compound; system; theory; remark; interatomic distance from the attacked La center to the leaving-group O [Å]; La–N distance (attacked atom to the molecule's N) [Å]; distance between the attacking molecule's nitrogen and the transferring hydrogen [Å]; internuclear distance r from the migrating H to the leaving-group O [Å]
amorphous La2Si2O7; reaction La-O + NH3 → La-NH2 + H-O of one molecule with one La-O bond, at one 2.68 Å bond picked as typical, with the attacked La bonded to 7 O, and the leaving O to 1 Si and 3 La at angles of 88°, 102° and 105° to the bond, in the product; r²SCAN+rVV10; "a learned potential made the glass; other bonds change too"; 4.63; 2.33; 3.26; 1.03